Simulation summary

BaP₈ (P1̄, #2)
functional: GW (G0W0@r2SCAN)
calculated minimum direct band gap: 1.90 eV
QP weight at the VBM: 0.75
quasiparticle weight at the conduction band minimum: 0.77
calculated Eg (with SOC): 1.56 eV
calculated direct gap Eg,dir with spin-orbit coupling included: 1.90 eV

Ni₄RhPt₄ (I4/mmm, #139)
functional: r2SCAN
volume-specific absorption cross-section σ_abs/V of a small sphere in H₂O (400–700 nm): 13 μm²/μm³
volume-specific absorption cross-section σ_abs/V of a small sphere in H₂O (700–1350 nm): 2.9 μm²/μm³

CuAl₃ (P4₂/n, #86)
functional: r2SCAN
λ at the reflectance dip: 610 nm
reflectivity at the bottom of the spectral dip: 78 %

La₂Pt₂Te (I4/mmm, #139)
functional: r2SCAN+rVV10
mean atomic volume: 26.3 Å^3/atom

ScRhAu (P63/mmc)
functional: r2SCAN
Sc-site Vzz: 1.53 ×10²¹ V/m²
asymmetry parameter of the electric field gradient at Sc: 0.00
magnitude of the Sc quadrupole coupling constant: 8.15 MHz
highest NQR transition frequency for Sc: 1.75 MHz
Rh-site Vzz: 7.80 ×10²¹ V/m²
asymmetry parameter of the electric field gradient at Rh: 0.00

HfPt9Ga2 (P4/mmm)
functional: r2SCAN
mean atomic volume: 15.3 Å^3/atom

K₂U₂HfS₆ (C2/m, #12)
functional: r2SCAN+rVV10
K 3p PDOS per atom integrated over occupied states: 6.0
DOS-weighted average of E − EF over occupied K 3p states: -15.11 eV
U 6d PDOS per atom integrated over occupied states: 2.1
U 5f PDOS per atom integrated over occupied states: 3.1
DOS-weighted average of E − EF over occupied U 5f states: -0.69 eV
Hf 5d PDOS per atom integrated over occupied states: 2.6

Ca₂SnO₂Se₂ (C2/m, #12)
functional: HSE06
calculated band gap: 2.39 eV

Ba₆PtAgAu₂ (R3, #146)
functional: r2SCAN
density of states at the Fermi level: 0.64 per eV per atom

La₄N₂Br (R3̄m, #166)
functional: r2SCAN+rVV10
formation energy: -1.43 eV per atom

La₂AuZn₄Ge₃ (P4̄m2, #115)
functional: r2SCAN
volume-specific absorption cross-section σ_abs/V of a small sphere in H₂O (400–700 nm): 12 μm²/μm³
volume-specific absorption cross-section σ_abs/V of a small sphere in H₂O (700–1350 nm): 4.7 μm²/μm³

SrMg₂AuGa (I4mm, #107)
functional: r2SCAN
ρ × λ (worst axis): 12.5 ×10⁻¹⁶ Ω m²